Cs2Ag2TiTe4 in P42/mcm, hydrogen at an interstitial site (H_i) | the study of a defect (r2SCAN+rVV10, against HSE06's band edges) | ΔE_f of the defect at midgap under optimal growth conditions for its formation: 1.91 eV
In6Al6SbAs11 in P2221, hydrogen at an interstitial site (H_i) | the study of a defect (r2SCAN+rVV10, against HSE06's band edges) | ΔE_f of the defect at midgap under optimal growth conditions for its formation: 1.84 eV
Sr3GeSe4 in I-43m, arsenic-for-selenium substitution (As_Se) | the study of a defect (r2SCAN+rVV10, against HSE06's band edges, with one trapped carrier's self-interaction removed) | ΔE_f of the defect at midgap under optimal growth conditions for its formation: 0.67 eV
Sc2GaAlO6 in P21/c, fluorine at an interstitial site (F_i) | the study of a defect (r2SCAN, against HSE06's band edges) | ΔE_f of the defect at midgap under optimal growth conditions for its formation: 3.85 eV | formation energy of interstitial F at mid-gap, referenced to elemental F: 0.71 eV
FeSi15H14 in P3, Mn on Fe's site | the study of a defect (r2SCAN+rVV10, against HSE06's band edges) | ΔE_f of the defect at midgap under optimal growth conditions for its formation: -0.25 eV
MgZnTeSe in P3m1, hydrogen at an interstitial site (H_i) | the study of a defect (r2SCAN, against HSE06's band edges) | ΔE_f of the defect at midgap under optimal growth conditions for its formation: 1.50 eV
ordered InSb0.5P0.5 in I-42d, hydrogen at an interstitial site (H_i) | the study of a defect (r2SCAN, against HSE06's band edges) | ΔE_f of the defect at midgap under optimal growth conditions for its formation: 1.33 eV
MgBe2S3 in R3m, P on S's site | the study of a defect (r2SCAN, against HSE06's band edges) | ΔE_f of the defect at midgap under optimal growth conditions for its formation: 1.71 eV
ZrTa2O7 in C2/c, hydrogen at an interstitial site (H_i) | the study of a defect (r2SCAN, against HSE06's band edges) | ΔE_f of the defect at midgap under optimal growth conditions for its formation: -0.06 eV
ordered SnTe0.25Se0.75 in P213, hydrogen at an interstitial site (H_i) | the study of a defect (r2SCAN+rVV10, against HSE06's band edges) | ΔE_f of the defect at midgap under optimal growth conditions for its formation: 1.44 eV
bulk Janus 2H-MoSeS, hydrogen at an interstitial site (H_i) | the study of a defect (r2SCAN+rVV10, against HSE06's band edges) | ΔE_f of the defect at midgap under optimal growth conditions for its formation: 1.90 eV
ordered ZnSe0.125S0.875 in Pm, phosphorus-for-sulfur substitution (P_S) | the study of a defect (r2SCAN+rVV10, against HSE06's band edges, with one trapped carrier's self-interaction removed) | ΔE_f of the defect at midgap under optimal growth conditions for its formation: 0.43 eV
GeSi8C9 in P3m1, hydrogen at an interstitial site (H_i) | the study of a defect (r2SCAN+rVV10, against HSE06's band edges) | ΔE_f of the defect at midgap under optimal growth conditions for its formation: 2.95 eV | E_f(H_i⁺, E_F = E_VBM): 1.63 eV
CdBeS2 in Pna21, lithium-for-beryllium substitution (Li_Be) | the study of a defect (r2SCAN+rVV10, against HSE06's band edges, with one trapped carrier's self-interaction removed) | ΔE_f of the defect at midgap under optimal growth conditions for its formation: 0.06 eV
beta-SnS in Cmcm, interstitial H | the study of a defect (r2SCAN+rVV10, against HSE06's band edges) | ΔE_f of the defect at midgap under optimal growth conditions for its formation: 1.49 eV
KB5C in P4/nmm, hydrogen at an interstitial site (H_i) | the study of a defect (r2SCAN, against HSE06's band edges) | ΔE_f of the defect at midgap under optimal growth conditions for its formation: 2.30 eV